Computed values

r2SCAN predicts that rhombohedral Sn2Si3C4Ge in R3m (+1% biaxial strain in the (0001) plane, other dimensions held) has a density of states within about 0.2 eV of the Fermi level of 0.082 states/eV per atom.
revTPSS predicts that hexagonal FeSe in P63/mmc (-1.5% biaxial strain in the (0001) plane) has a density of states within about 0.2 eV of the Fermi level of 1.032 states/eV per atom, a mean Fermi velocity of 3.126 10⁵ m/s, a spin polarisation near the Fermi level of -42.80 % and a largest spin moment on one atom of 2.320 μB.
r2SCAN gives tetragonal NiFe2Ru in P4/mmm (+1% uniaxial strain along [001]) a density of states within about 0.2 eV of the Fermi level of 1.146 states/eV per atom, a mean Fermi velocity of 2.231 10⁵ m/s, a spin polarisation near the Fermi level of -28.52 % and a largest spin moment on one atom of 3.055 μB.
PBE gives γ-ZrH in P42/mmc a density of states within about 0.2 eV of the Fermi level of 0.544 states/eV per atom and a mean Fermi velocity of 3.519 10⁵ m/s.
PBE gives rhombohedral PtRh in R-3m (-4.5% biaxial strain in the (10-10) plane) a density of states within about 0.2 eV of the Fermi level of 1.445 states/eV per atom, a mean Fermi velocity of 4.594 10⁵ m/s, an energy relative to the unstrained cell of 82.53 meV/atom and a mean in-plane stress, positive in tension of -20.58 GPa.
r2SCAN predicts that orthorhombic Al4Cu in Ccce (at 5 GPa) has a density of states within about 0.2 eV of the Fermi level of 0.287 states/eV per atom.
PBEsol predicts that rhombohedral CdEu in R-3m (remark: doubtful) has a density of states within about 0.2 eV of the Fermi level of 1.685 states/eV per atom and a spin polarisation near the Fermi level of 48.37 %.
r2SCAN predicts that MnFePt3Ni3 in P-4m2 has a density of states within about 0.2 eV of the Fermi level of 0.416 states/eV per atom, a spin polarisation near the Fermi level of -31.83 % and a largest spin moment on one atom of 3.936 μB.